Within HSE06, Cs2Ge2O3 in R-3m is found to have an enthalpy of formation of -1.40 eV/atom.